DFT results

transition-state theory on optB88-vdW//r2SCAN+rVV10 predicts that ZrCl4 adsorbed on a full inhibitor layer of butanethiol (bound by BuSH + OH* → C4H9S* + H2O; 3.3 per nm²) on OH-terminated amorphous HfO<sub>2</sub> (6.7 OH nm⁻²) (1.19 nm² surface unit cell) (remark: not checked against measurements; one patch of a glass that a learned potential made; with estimated vibrations) has an activation energy of non-dissociative desorption at 250 °C (Arrhenius) of 1.56 eV, a base-10 logarithm of the rate constant for desorption of the intact molecule in s⁻¹ at 150 °C of 0.5, a base-10 logarithm of the rate constant for desorption of the intact molecule in s⁻¹ at 250 °C of 4.1 and a base-10 logarithm of the rate constant for desorption of the intact molecule in s⁻¹ at 350 °C of 6.5. transition-state theory on optB88-vdW//r2SCAN+rVV10 gives MoCl5 adsorbed on a full inhibitor layer of isopropanol (bound by iPrOH → C3H7O* + ½ H2; 5.0 per nm²) on clean (100)-oriented TiN surface (1.78 nm² surface unit cell) (remark: not checked against measurements; each molecule is taken to wait as the bound ion; the adsorbed precursor is ionized, so this holds only at about one per cell; with estimated vibrations) an activation energy of non-dissociative desorption at 400 °C (Arrhenius) of 1.84 eV, a base-10 logarithm of the rate constant for desorption of the intact molecule in s⁻¹ at 250 °C of -0.9, a base-10 logarithm of the rate constant for desorption of the intact molecule in s⁻¹ at 400 °C of 3.1 and a base-10 logarithm of the rate constant for desorption of the intact molecule in s⁻¹ at 550 °C of 5.6. transition-state theory on optB88-vdW//r2SCAN+rVV10 gives tris(tert-butoxy)(hydroxy)silane adsorbed on a full inhibitor layer of aniline (bound by aniline → C6H6N* + ½ H2; 1.9 per nm²) on Ru(0001) (clean surface) (1.57 nm² surface unit cell) (remark: not checked against measurements; with estimated vibrations) an activation energy of non-dissociative desorption at 250 °C (Arrhenius) of 1.61 eV, a base-10 logarithm of the rate constant for desorption of the intact molecule in s⁻¹ at 150 °C of 0.5, a base-10 logarithm of the rate constant for desorption of the intact molecule in s⁻¹ at 250 °C of 4.2 and a base-10 logarithm of the rate constant for desorption of the intact molecule in s⁻¹ at 350 °C of 6.7. transition-state theory on optB88-vdW//r2SCAN+rVV10 gives tricarbonyl(trimethylenemethane)ruthenium adsorbed on α-cristobalite SiO<sub>2</sub>(101) with a surface OCH<sub>3</sub> density of 4.9 nm⁻² (1.63 nm² surface unit cell) (remark: not checked against measurements) an activation energy of non-dissociative desorption at 250 °C (Arrhenius) of 0.55 eV, a base-10 logarithm of the rate constant for desorption of the intact molecule in s⁻¹ at 150 °C of 10.3, a base-10 logarithm of the rate constant for desorption of the intact molecule in s⁻¹ at 250 °C of 11.6, a base-10 logarithm of the rate constant for desorption of the intact molecule in s⁻¹ at 350 °C of 12.4 and a base-10 logarithm of the rate constant for desorption of the intact molecule in s⁻¹ at 450 °C of 13.0.